formula	symmetry	system	observed	theory	remark	result
URh2Ge2	P4/nmm	-	URh2Ge2 (phase not stated): band gap 0 eV (a metal, no gap)	DFT-PBEsol	not the ground state	calculated band gap 0.00 eV
Hf4NbC2N3	Cm	neutral Hf vacancy (site 4 of 4), relative to the pure elements, supercell of 30 atoms	-	PET-OMAD-S (machine-learned potential)	-	formation energy 4.32 eV
silver tellurite	P2_1/c	(001) surface, 10.8 Å slab	-	MS1	-	electron affinity 3.23 eV
Pb3SSe2	C2/c	Cl atom occupying a S lattice site, 1 of 6 replaced	-	hybrid DFT (HSE06)	-	calculated gap between filled and empty levels 0.000 eV
Al5PAsSb3	R3m	Zn atom occupying an Al lattice site (next to 3 P and 1 Sb), 1 of 20 replaced	-	SevenNet-l3i5 (machine-learned potential)	-	substitution energy 0.21 eV
ZrPtPd2	Cmcm	(001) surface, 6.9 Å slab	-	DFT-PBEsol	-	work function 4.98 eV
AuCu4	I4/m	-	-	r²SCAN-L	doubtful: it includes the strain energy of another functional's geometry	formation energy 0.00 eV per atom
GeSi2	P-4m2	neutral Si vacancy (site 2 of 5), supercell of 48 atoms, under silicon-rich conditions	-	DFT (LDA)	doubtful: it includes the strain energy of another functional's geometry	formation energy 3.17 eV